Computed values

Crystal  Symmetry  Theory  Remark  Result  experiment
LaYNb2O8  P2, No. 3  DFT-PBE  doubtful: it includes the strain energy of another functional's geometry  heat of formation -3.17 eV/atom  -
LuAlO3  R3c  DFT-PBEsol  -  D_calc 8.344 g/cm³; mean nearest-neighbour (NN) spacing 1.930 Å; a 5.188 Å; lattice parameter c 12.80 Å  LuAlO3 (perovskite, Pnma): density = 8.3 g/cm³ (single crystal, Ce-activated)